Simulation summary

Q: What does r²SCAN give for ReMo3S4Te4 [P3m1, No. 156]?
A: The theoretical bandgap energy is 0.00 eV.

Task: estimate the PBE result for ZnS [P3m1, No. 156].
Answer: cell parameter a 3.850 angstrom, c 31.46 angstrom, mass density 4.008 g cm⁻³, average nearest-neighbour interatomic distance 2.358 angstrom, shortest Zn nearest-neighbour distance 2.357 angstrom and longest Zn bond length in the first coordination shell 2.362 angstrom
Experimentally, ZnS (phase not stated) has a density of 4.08 g/cm³ (CVD).

Task: estimate the PBEsol result for Hf2SnSiO8 [I-4m2].
Answer: formation enthalpy -2.78 eV per atom

Q: What does GFN1-xTB (tight binding) give for Ga3AlAs4 [Cm]?
A: The lowest Γ-point phonon frequency excluding acoustic modes (imaginary reported as negative) is 45.09 cm^-1.